First-principles data

At the r2SCAN+rVV10 shifted to the HSE06 gap level, TlRhBr6 [C2/m] shows a calculated onset above band gap of 0.13 eV, an onset of direct absorption at 10 per μm of 2.32 eV, a direct absorption at 589 nm of 0.00 per μm and an efficiency of an ideal solar cell 0.5 μm thick by direct absorption of 17.9 %. At the r2SCAN shifted to the HSE06 gap level, CaAg(SO4)2 [P-1] shows a calculated onset above band gap of 0.08 eV, an onset of direct absorption at 10 per μm of 2.21 eV, a direct absorption at 589 nm of 0.00 per μm and an efficiency of an ideal solar cell 0.5 μm thick by direct absorption of 11.0 %. According to r2SCAN+rVV10 shifted to the HSE06 gap, BaCdS2 [Pnma] has a calculated onset above band gap of 0.25 eV, an onset of direct absorption at 10 per μm of 3.59 eV, a direct absorption at 589 nm of 0.00 per μm and an efficiency of an ideal solar cell 0.5 μm thick by direct absorption of 6.3 %. According to r2SCAN shifted to the HSE06 gap + SOC, Sr3Th3UN8 [R-3m] has a calculated onset above band gap of 0.36 eV, an onset of direct absorption at 10 per μm of 2.93 eV, a direct absorption at 589 nm of 0.24 per μm and an efficiency of an ideal solar cell 0.5 μm thick by direct absorption of 15.0 %. At the r2SCAN+rVV10 shifted to the HSE06 gap level, RbScGeSe3 [P21/m] shows a calculated onset above band gap of 0.12 eV, an onset of direct absorption at 10 per μm of 2.23 eV, a direct absorption at 589 nm of 5.5 per μm and an efficiency of an ideal solar cell 0.5 μm thick by direct absorption of 27.0 %. According to r2SCAN shifted to the HSE06 gap, Ag3SeF [R3] has a calculated onset above band gap of 0.37 eV, an onset of direct absorption at 10 per μm of 1.99 eV, a direct absorption at 589 nm of 11 per μm and an efficiency of an ideal solar cell 0.5 μm thick by direct absorption of 21.8 %. At the r2SCAN shifted to the HSE06 gap level, InS [R3m] shows a calculated onset above band gap of 0.75 eV, an onset of direct absorption at 10 per μm of 2.09 eV, a direct absorption at 589 nm of 12 per μm and an efficiency of an ideal solar cell 0.5 μm thick by direct absorption of 13.8 %. At the r2SCAN+rVV10 shifted to the HSE06 gap level, AgBiSnTe3 [P21/m] shows a calculated onset above band gap of 0.26 eV, an onset of direct absorption at 10 per μm of 1.33 eV, a direct absorption at 589 nm of 89 per μm and an efficiency of an ideal solar cell 0.5 μm thick by direct absorption of 23.2 %. According to r2SCAN+rVV10 shifted to the HSE06 gap, K3Ga3As4 [Pnna] has a calculated onset above band gap of 0.07 eV, an onset of direct absorption at 10 per μm of 2.56 eV, a direct absorption at 589 nm of 3.6 per μm and an efficiency of an ideal solar cell 0.5 μm thick by direct absorption of 24.8 %. According to r2SCAN shifted to the HSE06 gap, Na3Cd2SbS6 [C2/m] has a calculated onset above band gap of 0.30 eV, an onset of direct absorption at 10 per μm of 2.56 eV, a direct absorption at 589 nm of 2.3 per μm and an efficiency of an ideal solar cell 0.5 μm thick by direct absorption of 19.4 %. According to r2SCAN shifted to the HSE06 gap, NaSbO2 [C2/c] has a calculated onset above band gap of 0.41 eV, an onset of direct absorption at 10 per μm of 3.96 eV, a direct absorption at 589 nm of 0.00 per μm and an efficiency of an ideal solar cell 0.5 μm thick by direct absorption of 8.3 %. At the r2SCAN+rVV10 shifted to the HSE06 gap level, AlGeS [R-3m] shows a calculated onset above band gap of 1.30 eV, an onset of direct absorption at 10 per μm of 3.02 eV, a direct absorption at 589 nm of 0.39 per μm and an efficiency of an ideal solar cell 0.5 μm thick by direct absorption of 9.3 %.